Crystal, Space group, System, Theory, Remark, Result
H interstitial in amorphous In-Ga-Sn-O (In:Ga:Sn = 4:1:1), -, site-averaged value, DFT (r2SCAN), a learned potential made the glass; not checked against measurements, "lowest single-hop barrier for proton transfer to another O, charge +1 0.77 eV"
"alpha-AlF₃ (011̄2), 6-fold coordinated site", -, "reaction Al(en)* + 3 F* → Al vacancy + AlF3(en)(g) (en = ethylenediamine) at a top Al atom (originally bonded to 6 F), 1.92 nm² slab cell", ωB97M-V//r²SCAN+rVV10, not checked against measurements, energy required for desorption of the etch product 7.33 eV
alpha-quartz GeO2, P3121, "Ti migration by the interstitial mechanism, path: the lowest for long-range travel, charge +2", DFT (r2SCAN), not checked against measurements, "ΔP_min, lowest principal value of the transition-state elastic dipole tensor less the orientational average of the ground-state one (P > 0 for expansion) -7.7 eV; second-largest eigenvalue of the migration dipole tensor P_sad − ⟨Pgs⟩, ground state averaged over its orientations, positive sign for dilation -4.5 eV; ΔP_max, largest principal elastic dipole of the transition state after subtracting the orientation-averaged ground-state dipole (positive for dilatation of the crystal) 3.6 eV"
amorphous In-Ga-Zn oxide (In:Ga:Zn = 3:2:1), -, "Ga atom (bonded to 4 O; 3.16 Å from the defect) at an O vacancy with one H 2.9 Å away (charge -1; as H on metal; the missing O was bonded to 1 In, 1 Ga and 2 Zn; the metals nearest to the vacant site are Ga at 1.7 Å, In at 1.9 Å, Zn at 2.2 Å, Zn at 2.3 Å and In at 3.6 Å)", HSE06 on r²SCAN geometries, "such values missed their lab check; a learned potential made the glass; it may ionize in a larger cell; metals trap two of the electrons, and in HSE06 such forms are almost never as stable as charge +1", ⁷¹Ga QCC (C_Q) 8.8 MHz
amorphous Si₃N₄ surface bearing 4.3 fluorine atoms and 4.3 NH groups per square nanometer, -, "etch step (*N)SiF3 + HF(g) + H2O(g) → *NH + H2O(g) + SiF4(g) (HF breaking the last Si-N back bond, with H2O as the proton's relay; once the site has reacted with 2 HF), initial coordination shell of the reacting Si: 3 F at 1.57, 1.57 and 1.58 Å plus 1 N at 1.68 Å, scissile bond 1.68 Å, supercell area 1.16 nm²", transition-state theory on rev-vdW-DF2//r²SCAN+rVV10, "r2SCAN+rVV10 missed its lab check on barriers; a higher saddle may lie on the way; its edge-sharing tetrahedra may be unusually reactive; one patch of a glass that a learned potential made; one site of one small amorphous model; the reference surface relaxed to a lower form; the surface is metastable, as it has a lower form", decadic logarithm of the barrier-crossing rate constant in s⁻¹ from the adsorbed state at 25 °C -6.8; decadic logarithm of the barrier-crossing rate constant in s⁻¹ from the adsorbed state at 250 °C 0.3; decadic logarithm of the barrier-crossing rate constant in s⁻¹ from the adsorbed state at 600 °C 4.0
Sn–O bond-breaking reaction of H₃PO₄ with the Sn(OH)₃-OSn(OH)₂CH₃ cluster (Sn-oxo photoresist model) in water, -, "3 additional explicit water molecules, 1 M etchant, pathway in which the metal first binds the incoming group", PBE0-D3(BJ)/SMD//B3LYP-D4, "this method missed its lab check; rough, as its top isn't a saddle; the metal has fewer neighbors than in many solids, so may react far more easily than its film; the metal may hold too few waters; ωB97M-V's barriers on metals are below measured ones; forms with a further bridge, which can be much lower, were left out", Gibbs free energy of activation ΔG‡ at 25 °C for the greatest climb from the reactants or any previously reached minimum 36.9 kJ mol⁻¹; log10 of the per-bond transition state theory rate in s⁻¹ at 25 °C in 1 M etchant 6.3
amorphous oxide with a metal composition of In:Ga:Zn = 1:1:4, -, hydroxyl's H at interstitial H (charge -1; with two electrons trapped on metals), DFT (r2SCAN), "such values missed their lab check, which had only other elements; a learned potential made the glass; most sites may ionize in a larger cell; some sites aren't minima in HSE06; some sites include a lasting rearrangement of the glass; most sites are probably less stable than at charge +1", "average absolute value of C_Q(²H) across 26 sites 0.240 MHz; ²H C_Q magnitude (min. of 26 sites) 0.143 MHz; maximum magnitude of the ²H quadrupolar coupling constant C_Q over 26 sites 0.312 MHz; 1σ spread in the magnitude of C_Q(²H) across 26 sites 0.049 MHz; ²H nuclear quadrupole coupling constant C_Q for H on O coordinated to 1 Ga and 2 Zn (mean absolute value, 5 sites) 0.235 MHz; ²H nuclear quadrupole coupling constant C_Q for H on O coordinated to 1 In and 1 Zn (mean absolute value, 3 sites) 0.248 MHz"
α-alumina, R3̄c, "yttrium–vacancy complex (Y_Al–V_O), total magnetic moment 0 μB for q = +2 and 1 μB for q = +1, metastable configuration at q = +1", DD-r²SCAN, such values missed their lab check, "Franck–Condon energy EFC in final charge state +2, from the ground-state geometry of initial charge state +1 1.54 eV; Huang–Rhys S of the final charge state +2 after a vertical transition at the geometry of charge state +1 23; effective harmonic phonon energy of the q = +2 potential energy curve in the +2/+1 configuration coordinate diagram 59 meV; Franck–Condon energy EFC in final charge state +1, from the ground-state geometry of initial charge state +2 1.52 eV; Huang–Rhys S of the final charge state +1 after a vertical transition at the geometry of charge state +2 23; effective harmonic phonon energy of the q = +1 potential energy curve in the +2/+1 configuration coordinate diagram 59 meV"
IrSi, Pnma, interstitial W, DFT (r2SCAN), -, "QTAIM atomic charge q(W) 0.38 e; W site moment, m(W) 0 Bohr magnetons; Ω_rel 24.2 Å^3; shortest tungsten-silicon distance 2.33 Å; shortest tungsten-iridium distance 2.47 Å"
formation of Ni(SiClF₂)Cl from NiCl₂ and SiF₂ via gas-phase insertion, -, -, ωB97M-V//ωB97X-D3(BJ), this method missed its lab check on activation energies; spin-contaminated, 298 K activation enthalpy for the singlet channel measured from the separated-reactant asymptote 32.3 kJ mol⁻¹
"S-covered Nb(110) at a coverage of 4.3 S atoms/nm², starting from the clean surface", -, 0.92 nm² slab cell, r²SCAN+rVV10, -, back bonds broken per computational cell 0
reaction ScCp3* + H* → ScCp2* + CpH* on Sc/Si-terminated ScSi(010) (axes c < a < b), -, -, harmonic transition-state theory on optB88-vdW//rev-vdW-DF2, "the same calculation in rev-vdW-DF2 missed its lab check on barriers; the barrier may be far too high, as the path may not begin at the reactant's lowest pose; only an estimate, as no saddle converged", "log10 of the reverse rate constant in s⁻¹ at 300 °C, per site at unit coverages 5.8"
RhSi, Pnma, "Cu migration by the vacancy mechanism, on Rh's site, paired with a vacancy of Rh, axes b < a < c, rich limits set by the pure elements or spontaneous vacancies, ignoring other compounds", PBEsol on r²SCAN geometries, the same calculation in r2SCAN missed its lab check; an upper bound; diffusion in real samples may be far faster, "Ea for diffusion, equilibrium cv, Rh-rich 5.50 eV; Ea for diffusion, equilibrium cv, Si-rich 3.73 eV"
amorphous oxide with a metal composition of In:Ga:Zn = 3:1:2, -, "O atom (bonded to 2 In and 2 Zn; 3.81 Å from the defect) (the lower in coupling of 2 such) at an O vacancy (charge +2; the missing O was bonded to 1 In, 1 Ga and 1 Zn; nearest metals Zn at 1.8 Å, Ga at 2.0 Å, In at 2.6 Å, In at 3.3 Å and In at 3.4 Å)", LAK on r²SCAN geometries, such values missed their lab check; a learned potential made the glass; the structure isn't a minimum in HSE06, ¹⁷O quadrupole coupling C_Q (eQV_zz/h) -2.95 MHz
CH₂CHCH₂(ads) on NiAl(100) with Al termination, -, -, r²SCAN+rVV10//rev-vdW-DF2, the same calculation in rev-vdW-DF2 missed its lab check, formation energy relative to CH₄(g) and H₂(g) 1.59 eV
"hydroxylated rutile SnO2(110), with 4.7 terminal OH and 4.7 bridging OH per nm²", -, "reaction O-H* + Sn(hmds)2 → O-Sn(hmds)* + SiMe3(NHSiMe3) (first ligand exchange; hmds = bis(trimethylsilyl)amido), 1.29 nm² cell", rev-vdW-DF2//r²SCAN+rVV10, not checked against measurements; other bonds change too; sensitive to the slab's thickness, "reaction energy ΔE, separated reactants → separated products -0.77 eV; energy of reaction from isolated reactants to adsorbed products, before any product desorbs -1.60 eV; desorption energy of the gas-phase product 0.83 eV"